Simulation summary

[PET-OMAD-S (machine-learned potential)] SnSiGe2 (P3m1): excess enthalpy over a mechanical mixture of P3m1 SnSi3 and P3m1 SnGe3 = 2.522 meV/atom